Zn2GaTi2N5 in Cc; r²SCAN; total magnetic moment per atom 0.0 Bohr magnetons per atom
MnSc3N4 in Pm-3m; r²SCAN; total magnetic moment per atom 0.5 Bohr magnetons per atom
Nb7S8 in P-6m2; r²SCAN; total magnetic moment per atom 0.0 Bohr magnetons per atom
Hf6ZrSnO16 in P-42m; r²SCAN; total magnetic moment per atom 0.0 Bohr magnetons per atom